Calculated properties

Compound, Space group, Method, Real permittivity ε′ at 633 nm, Imaginary part of the dielectric constant at a wavelength of 633 nm
C2NZr6, P42/mnm, r2SCAN meta-GGA, 3.2, 13
SrRhO3, Cmcm, r2SCAN meta-GGA, 8.6, 4.3
Hf4In5Ru2, P2/m, r2SCAN meta-GGA, -0.02, 24
AlIn5, Cm, r2SCAN meta-GGA, -40, 21
Pd6SSnTe, I4mm, r2SCAN meta-GGA, -9.9, 20
Ba2RhSb, Amm2, r2SCAN+rVV10, 1.5, 15
GeIn3Sr2, Pmm2, r2SCAN meta-GGA, 8.3, 22
GeS3Sc6Si2, C2/m, r2SCAN meta-GGA, 3.4, 14
PtSmSn, P-62m, r2SCAN meta-GGA, 4.7, 20
Ni2RuTa2, P4/mbm, r2SCAN meta-GGA, 13, 24
Ga3GeIr4Sr2, P-4m2, r2SCAN meta-GGA, -2.8, 24
Ga2MgRu2, P4/mbm, r2SCAN meta-GGA, -2.7, 15
Ge3Ir2Mg2, C2/m, r2SCAN meta-GGA, 1.5, 14
CaLa2Ru, C2/m, r2SCAN meta-GGA, 0.33, 19
Pd4Ga3Si, R3, r2SCAN meta-GGA, 6.8, 29
CrIr6Ni, P4/mmm, r2SCAN meta-GGA, -13, 39
La2MgRuSr, P4/mmm, r2SCAN meta-GGA, -4.1, 14
CoFeTi2, P4/mmm, r2SCAN meta-GGA, 7.5, 25
MgRuSi, Fmmm, r2SCAN meta-GGA, 7.9, 8.5
MgNi4Sn3Y2, P-4m2, r2SCAN meta-GGA, -4.9, 11
LuO6Pu2, Immm, r2SCAN+U, 6.3, 2.4
Ni2In9, P2/m, r2SCAN meta-GGA, -21, 25
Ga7Mg2, P-31m, r2SCAN meta-GGA, -31, 31
cubic BaO3V, -, r2SCAN+U, 5.3, 0.26